According to PBEsol on HSE06 geometries, a nearest-neighbor Ge(La)–V(La) pair in hexagonal La2O3 [P-3m1] (charge -1, spin 1/2, about C1 symmetry, nucleus: La with 7 O at 2.35 to 2.69 Å, 2.69 Å from the atom with the most spin) (remark: this charge is never the stable one) has a local spin population from Voronoi analysis of -0.005 electrons. At the r²SCAN on HSE06 geometries level, a nearest-neighbor Pt(Si)–Se(Si) pair in diamond cubic Si [Fd-3m] (charge 0, spin 1, about C3v symmetry, nucleus: Si with 4 Si at 2.36 Å, 3.81 Å from the atom with the most spin, mean of 6 alike) (remark: the ground state is unsure; sensitive to the k-mesh) shows a local spin population from Voronoi analysis of 0.045 electrons. At the HSE06 level, the Hg(Si) defect in 4H-SiC (4H polytype, charge +1, spin 3/2, on the hexagonal site of Si, about C3v symmetry, nucleus: Si with 4 C at 1.86 to 1.88 Å, 1.86 Å from the atom with the most spin, mean of 3 alike, the lower in isotropic coupling's size of 2 such) shows a local spin population from Voronoi analysis of 0.008 electrons, a net s-electron spin within the atom's projector augmented-wave sphere of -0.002 electrons, an atomic p spin population ρ_p (PAW sphere) of -0.004 electrons and a d-orbital spin population in the atom's PAW sphere of 0.009 electrons. According to r²SCAN on HSE06 geometries, a nearest-neighbor N(O)–Y(Hf) pair in monoclinic HfO2 [P21/c] (charge -1, spin 1/2, on the O site with 4 Hf at a mean 2.20 Å, about C1 symmetry, nucleus: Y with 6 O at 2.14 to 2.32 Å and 1 N at 2.45 Å, part of the defect, 2.45 Å from the atom with the most spin) (remark: this charge is never the stable one) has a local spin population from Voronoi analysis of 0.032 electrons. At the r²SCAN on HSE06 geometries level, a nearest-neighbor Si(Zr)–Si(Zr) pair in baddeleyite (ZrO2) (charge -1, spin 1/2, about C1 symmetry, nucleus: Zr with 7 O at 2.02 to 2.29 Å, 3.26 Å from the atom with the most spin) (remark: this charge is never the stable one) shows a local spin population from Voronoi analysis of 0.111 electrons. According to PBEsol on HSE06 geometries, the Pt(i) defect in wurtzite GaN (charge +1, spin 1/2, about C1 symmetry, nucleus: Ga with 4 N at 1.89 to 2.10 Å and 1 Pt at 2.45 Å, 2.45 Å from the atom with the most spin) has a local spin population from Voronoi analysis of 0.007 electrons. According to DD-PBE0 on HSE06 geometries, a nearest-neighbor La(Hf)–Si(Hf) pair in hafnon (HfSiO4) (charge -2, spin 1/2, about C1 symmetry, nucleus: Si with 3 O at 1.71 to 1.77 Å, part of the defect and with the most spin) has a local spin population from Voronoi analysis of 0.620 electrons. At the DD-PBE0 on HSE06 geometries level, Au on Ga's site in zinc-blende GaP [F-43m] (charge -1, spin 1/2, about Cs symmetry, nucleus: P with 3 Ga at 2.31 to 2.35 Å and 1 Au at 2.40 Å, 3.85 Å from the atom with the most spin, mean of 2 alike) shows a local spin population from Voronoi analysis of 0.083 electrons. At the HSE06 level, a nearest-neighbor La(Zr)–La(Zr) pair in zircon-type ZrSiO4 (charge +2, spin 2, about C2 symmetry, nucleus: Si with 4 O at 1.60 to 1.65 Å, 1.65 Å from the atom with the most spin, mean of 2 alike) (remark: the defect's images may have set the spin's place) shows a local spin population from Voronoi analysis of -0.010 electrons, a net s-electron spin within the atom's projector augmented-wave sphere of -0.003 electrons and an atomic p spin population ρ_p (PAW sphere) of -0.008 electrons. According to DD-PBE0 on HSE06 geometries, a nearest-neighbor In(Ge)–S(Ge) pair in diamond-cubic Ge (at the measured lattice, charge 0, spin 1/2, about C3v symmetry, nucleus: Ge with 3 Ge at 2.45 Å and 1 S at 2.47 Å, with the most spin, mean of 3 alike) (remark: the cell is far too small for this state; sensitive to the k-mesh) has a local spin population from Voronoi analysis of 0.098 electrons. At the r²SCAN on HSE06 geometries level, Cr on Sn's site in rutile SnO2 [P42/mnm] (charge 0, spin 1, about D2h symmetry, nucleus: Sn with 6 O at 2.05 to 2.08 Å, 3.16 Å from the atom with the most spin, mean of 2 alike) shows a local spin population from Voronoi analysis of 0.009 electrons. At the r²SCAN on HSE06 geometries level, Ga on Al's site next to Hf on Al's site in wurtzite AlN [P63mc] (charge 0, spin 1/2, about C1 symmetry, nucleus: Hf with 5 N at 2.02 to 2.94 Å, part of the defect and with the most spin) shows a local spin population from Voronoi analysis of 0.313 electrons.